First-principles data

Formula, Case, Theory, Remark, Shortest bond length Si-O [Å], Longest bond length Si-O [Å], Bond length Si-N (to the adsorbate) [Å]
dehydrated amorphous SiO2 surface exposing strained silicon atoms and bearing 1.4 free OH groups per square nanometer, "surface Si atom (bonded to 3 O, and to N of the adsorbate; 1.4 Å below the adsorbate-free surface's top heavy atom) beside reacted SiH2(NEt2)2 (split into C4H12NSi (on O) and C4H10N (on Si)), coverage 0.69 × 10¹⁴ cm⁻²", r²SCAN+rVV10, "one small patch, and a learned potential made the glass; the surface is metastable, as it has a lower form; other products may be lower", 1.63, 1.65, 1.68